DFT results

Boltzmann equation in r2SCAN run on K2Si4O9 (P-1) finished: ratio of coherence conductivity κ_c to total lattice thermal conductivity κ_L at 300 K (BTE with the r2SCAN functional) = 35.47 %, highest-to-lowest directional ratio of lattice thermal conductivity κ_l at 300 K obtained by solving the BTE with r2SCAN force constants = 3.03, smallest principal value of the lattice thermal conductivity tensor at 300 K calculated with the r²SCAN functional = 0.71 W/(m·K), mean relative phonon linewidth at 300 K (BTE, r2SCAN) = 5.72 %, average lattice thermal conductivity at 300 K from the Boltzmann transport equation with r2SCAN = 1.42 W/(m·K)